ordered Ba0.5Sr0.5ZrS3 in P-6m2 | PBE | lattice constant a: 6.850 Å | lattice constant c: 6.241 Å | density: 3.927 g/cm³ | mean distance to the nearest neighbour: 2.734 Å | shortest distance from Ba to its first shell of neighbours: 3.426 Å | longest distance from Ba to its first shell of neighbours: 3.667 Å
LaTaO4 in Pmn21, in the LuTaO4 lattice | PBE0@PBE | computed band gap: 6.49 eV